At the PBE0-D3(BJ)//ωB97X-D3(BJ) level, the gas-phase dissociative electron attachment e⁻ + PtMe3(NH2) → PtMe3 + NH2⁻ (remark: not checked against measurements) shows a thermochemical reaction threshold ΔE(0 K) of 1.95 eV.

At the ωB97M-V//ωB97X-D3(BJ) level, the gas-phase dissociative ionization e⁻ + MgCpCl → MgCl + Cp⁺ + 2 e⁻ (remark: not checked against measurements) shows a thermochemical reaction threshold ΔE(0 K) of 11.95 eV.

At the B2GP-PLYP-D3(BJ)//ωB97X-D3(BJ) level, the gas-phase dissociative electron attachment e⁻ + In(NH2)(NHtBu)2 → In(NH2)(NHtBu)⁻ + NHtBu (remark: not checked against measurements) shows a thermochemical reaction threshold ΔE(0 K) of 0.94 eV.

According to CCSD(T)//ωB97X-D3(BJ), the gas-phase ion-pair formation e⁻ + MgCl(OSiMe3) → Mg(OSiMe3)⁺ (rearranged) + Cl⁻ + e⁻ (remark: not checked against measurements) has a thermochemical reaction threshold ΔE(0 K) of 8.31 eV.

According to ωB97M-V//ωB97X-D3(BJ), the gas-phase dissociative ionization e⁻ + MgCl(NEtMe) → Mg(NEtMe) + Cl⁺ + 2 e⁻ (remark: not checked against measurements) has a thermochemical reaction threshold ΔE(0 K) of 17.96 eV.

According to B2GP-PLYP-D3(BJ)//ωB97X-D3(BJ), the NiPr2⁻ + PCl2 fragmentation channel in DEA to gaseous PCl2(NiPr2) (remark: not checked against measurements) has a thermochemical reaction threshold ΔE(0 K) of 2.36 eV.

At the PBE0-D3(BJ)//ωB97X-D3(BJ) level, the gas-phase ion-pair formation e⁻ + LaH(iPr)2 → La(iPr)2⁺ + H⁻ + e⁻ (remark: not checked against measurements) shows a thermochemical reaction threshold ΔE(0 K) of 6.61 eV.

At the ωB97M-V//ωB97X-D3(BJ) level, the gas-phase dipolar dissociation e⁻ + Cr(CO)4(N2) → Cr(CO)4⁻ + N2⁺ + e⁻ (remark: not checked against measurements; far from the other functionals) shows a thermochemical reaction threshold ΔE(0 K) of 15.24 eV.

At the PBE0-D3(BJ)//ωB97X-D3(BJ) level, the gas-phase ion-pair formation e⁻ + MgCp(SiMe3) → Mg(SiMe3)⁺ + Cp⁻ + e⁻ (remark: not checked against measurements) shows a thermochemical reaction threshold ΔE(0 K) of 7.56 eV.

According to r2SCAN-D4//ωB97X-D3(BJ), the gas-phase dissociative ionization e⁻ + Sc(OH)(OiPr)2 → Sc(OiPr)2⁺ + OH + 2 e⁻ (remark: not checked against measurements) has a thermochemical reaction threshold ΔE(0 K) of 10.69 eV.

According to CCSD(T)//ωB97X-D3(BJ), the gas-phase dissociative electron attachment e⁻ + GaCl3(NCMe) → GaCl2(NCMe) + Cl⁻ (NCMe: acetonitrile) (remark: not checked against measurements) has a thermochemical reaction threshold ΔE(0 K) of 0.97 eV.

According to PBE0-D3(BJ)//ωB97X-D3(BJ), the gas-phase dipolar dissociation e⁻ + Mn(SiH3)(CO)4 → Mn(SiH3)(CO)3⁻ + CO⁺ + e⁻ (remark: not checked against measurements; the double hybrid and the other functionals disagree; a ground state's spin is unsure) has a thermochemical reaction threshold ΔE(0 K) of 13.47 eV.